Calculated properties

Task: estimate the r2SCAN ΔSCF on HSE06 geometries result for an In atom (bonded to 4 O at 1.98 to 2.32 Å; 2.9 Å from the defect's centre; 1.6 Å into the amorphous SiO2 from the interface) at an O vacancy with added N (charge +5; 0.5 Å into the amorphous InGaZnO4 from the interface) in a stack of amorphous SiO2 on amorphous InGaZnO4 (remark: atoms' shifts narrowly missed their lab check; one small model of the interface; includes a wider rearrangement of the stack; an unsure alignment; atoms move off their sites; the passivant doesn't stay bonded at the defect; includes this model's interface dipole).
Answer: In 3d binding energy shift relative to the average inside the defect-free amorphous InGaZnO₄ 2.09 eV

Q: What does HSE06 ΔSCF on r2SCAN geometries give for an In atom (neighbours O at 2.10, 2.12, 2.13 and 2.23 Å; H at 1.84 Å; nearest metal In at 3.14 Å; 1.84 Å from the defect) at interstitial H (charge -1; as H on metal; nearest metals In at 1.8 Å, In at 2.0 Å, In at 3.1 Å, In at 3.2 Å and In at 3.2 Å) in amorphous In₂O₃ (remark: not checked against measurements; a learned potential made the glass; usually not the lowest form at this charge; without the cell's charged background, about 0.2 eV higher per unit of positive charge)?
A: The core-electron binding energy shift ΔCEBE of In 3d from the In mean in the defect-free film is -0.29 eV.

Q: What does r2SCAN ΔSCF give for an In atom (neighbours O at 2.06, 2.12, 2.20 and 2.21 Å; H at 1.79 Å; nearest metal Zn at 3.25 Å; 1.79 Å from the defect) at an O vacancy holding one H (charge +1; as H on metal; the missing O was bonded to 4 In; nearest metals In at 2.1 Å, In at 2.2 Å, In at 2.4 Å, In at 2.8 Å and Zn at 3.7 Å) in amorphous In-Zn oxide (In:Zn = 2:1) (remark: not checked against measurements; a learned potential made the glass; the structure isn't a minimum in HSE06; without the cell's charged background, about 0.2 eV higher per unit of positive charge)?
A: The core-electron binding energy shift ΔCEBE of In 3d from the In mean in the defect-free film is 0.23 eV.

Task: estimate the r2SCAN ΔSCF result for an In atom (neighbours O at 2.12, 2.14, 2.18, 2.20, 2.28 and 2.32 Å; nearest metal Zn at 3.31 Å) in amorphous oxide with a metal composition of In:Ga:Zn = 3:1:1 (melt-quench model no. 5, without defects) (remark: not checked against measurements; a learned potential made the glass).
Answer: core-electron binding energy shift ΔCEBE of In 3d from the In mean in the defect-free film -0.18 eV